Calculated properties

monoclinic HfO2 (P21/c), S on O's site next to Zr on Hf's site, charge -1, spin 1/2, on the O site with 3 Hf at a mean 2.08 Å, about C1 symmetry, nucleus: S with 3 Hf at 2.37 to 3.06 Å, 1 Zr at 2.40 Å and 2 O at 2.68 to 2.70 Å, part of the defect, 2.4 Å from the atom with the most spin
functional: PBEsol on HSE06 geometries
³³S quadrupolar coupling constant C<sub>Q</sub>: -7.68 MHz
spin density integrated over the atom's Voronoi cell: 0.019 electrons

bare Mo(110), surface Mo atom (bonded to 10 Mo, and to F of the adsorbate; 0.1 Å above the adsorbate-free surface's top heavy atom) beside intact adsorbed SiMe3F, coverage 0.89 per nm²
functional: r²SCAN on r²SCAN+rVV10 geometries
remark: at best metastable, as a reacted form is lower
Bader effective charge of molybdenum in the ground state: 0.14 e
q<sub>Bader</sub>(Mo) with the core hole (hole charge included): -0.28 e